Q: What does r2SCAN meta-GGA give for La5Y3S8 in R-3m?
A: The average atomic basin volume of lanthanum from Bader analysis is 22.7 Å^3, the average atomic basin volume of yttrium from Bader analysis is 15.6 Å^3 and the average atomic basin volume of sulfur from Bader analysis is 27.7 Å^3.

Q: What does r2SCAN meta-GGA give for the thallium chromium zirconium sulfide Tl2CrZr2S6 in No. 12?
A: The valence-band separation Ev1 − Ev2 within the VBM spin channel is 1.22 eV.

Q: What does r2SCAN meta-GGA give for NiRh2S2 in Ibam?
A: The EFG tensor eigenvalue Vzz for S is -3.38 ×10²¹ V/m², the EFG asymmetry parameter η at the S site is 0.10, the abs(CQ) for S is 5.66 MHz and the highest nuclear quadrupole resonance frequency of sulfur is 2.84 MHz.

Q: What does r2SCAN meta-GGA give for MgCd(AsO4)F in No. 15?
A: The shortest As–O bond length is 1.69 Å, the shortest Mg–F bond length is 1.93 Å and the shortest Cd–F bond length is 2.23 Å.

Task: estimate the r2SCAN meta-GGA result for the yttrium cobalt gold carbide Y2CoAuC in No. 123.
Answer: 2p orbital population per C atom (occupied states) 3.5 and occupied C 2p band center relative to the Fermi level -3.45 eV

Q: What does r2SCAN meta-GGA give for La4Ga2Ge5 in P2/m?
A: The minimum Ga–Ga interatomic distance is 2.45 Å, the shortest Ga–Ge bond length is 2.51 Å, the minimum Ge–Ge interatomic distance is 2.55 Å and the shortest La–Ge bond length is 3.16 Å.

Q: What does r²SCAN+rVV10 give for the rubidium lead gold sulfide RbPbAuS2 in No. 67?
A: The E above hull is 104 meV atom⁻¹, the E_coh is 3.46 eV atom⁻¹, the ρ is 6.16 g/cm³ and the DFT+SOC formation energy is -0.625 eV atom⁻¹.

Task: estimate the r²SCAN+rVV10 result for GeAs2Se4 in No. 166.
Answer: me* 0.17 m_e

Task: estimate the r2SCAN meta-GGA result for the magnesium platinum telluride MgPtTe in No. 216.
Answer: Fermi-level density of states g(EF) in the presence of SOC 0.12 per eV per atom

Task: estimate the r2SCAN meta-GGA result for Ag2GaBS4 in No. 82.
Answer: me* 0.23 m_e

Q: What does r2SCAN meta-GGA give for Rb2SnBr2F4 in No. 139?
A: The r2SCAN Eg w/o SOC is 4.12 eV.

Task: estimate the r²SCAN+rVV10 result for C14H8Mn2N12W in P-1.
Answer: max. atomic-sphere spin moment ms 4.08 μ_B

Task: estimate the r²SCAN + spin-orbit coupling result for SrMoON2 in Pmc21.
Answer: r²SCAN energy gap with spin-orbit interaction 0.83 eV

Task: estimate the r²SCAN+rVV10 result for the potassium thorium tin sulfide K2ThSnS4 in No. 10.
Answer: EFG tensor eigenvalue Vzz for Th 20.3 ×10²¹ V/m², EFG asymmetry parameter η at the Th site 0.70, abs(CQ) for Th 1528 MHz, highest nuclear quadrupole resonance frequency of thorium 425 MHz, EFG tensor eigenvalue Vzz for Sn 2.63 ×10²¹ V/m² and EFG asymmetry parameter η at the Sn site 0.30

Task: estimate the r2SCAN meta-GGA result for La3Rh3Ga8 in C2/m.
Answer: imaginary part of the interband dielectric function at 0.5 eV 56, imaginary part of the interband dielectric function at 0.75 eV 41, imaginary part of the interband dielectric function at 1 eV 37, imaginary part of the interband dielectric function at 1.25 eV 33, imaginary part of the interband dielectric function at 1.5 eV 31 and imaginary part of the interband dielectric function at 2 eV 22

Q: What does r²SCAN+rVV10 give for La4CSeS2 in No. 10?
A: The reflectance dip wavelength is 550 nm and the R at the reflectance dip is 15 %.

Q: What does r2SCAN meta-GGA give for BaPd2Si in Pmmn?
A: The Bader partial charge averaged over Ba sites is 1.27 e, the Bader partial charge averaged over Pd sites is -0.72 e and the Bader partial charge averaged over Si sites is 0.16 e.

Q: What does r²SCAN+rVV10 give for the barium palladium indium antimonide Ba2Pd3InSb4 in No. 115?
A: The Bader partial charge averaged over Ba sites is 1.28 e, the Bader partial charge averaged over Pd sites is -0.63 e, the Bader partial charge averaged over In sites is 0.33 e and the Bader partial charge averaged over Sb sites is -0.25 e.

Task: estimate the r2SCAN meta-GGA result for stillwellite PrSiBO5.
Answer: effective mass of conduction electrons within the a–b plane 3.8 m_e and electron mass parallel to the c-axis 2.8 m_e

Task: estimate the r²SCAN+U result for the potassium europium iron oxide KEuFeO3 in No. 63.
Answer: average volume per atom 18 Å^3/atom

Task: estimate the r2SCAN meta-GGA result for intermetallic CeNiIn in No. 189.
Answer: slope of ln(magnetic moment) vs. ln(volume) 2.28 and bulk modulus of elasticity 74.9 GPa

Task: estimate the r2SCAN meta-GGA result for NbP2S8 in No. 118.
Answer: Pugh's ratio B/G 2.04, longitudinal sound velocity 3.20 km/s, shear sound velocity 1.74 km/s, mean sound speed 1.94 km/s, Debye temp. 197 K and minimum lattice thermal conductivity 0.43 W/(m·K)

Task: estimate the r2SCAN meta-GGA result for the strontium calcium titanium oxide SrCaTi2O6 in No. 26.
Answer: Pugh's ratio B/G 1.72, longitudinal sound velocity 7.82 km/s, shear sound velocity 4.48 km/s, mean sound speed 4.97 km/s, Debye temp. 654 K and minimum lattice thermal conductivity 1.8 W/(m·K)

Task: estimate the r²SCAN+U shifted to the HSE06 gap result for thallium nickelate perovskite in No. 14.
Answer: refractive index at 589 nm for light polarized along a 3.02, b-axis refractive index at 589 nm 3.23 and n(589 nm, E ⊥ ab) 3.70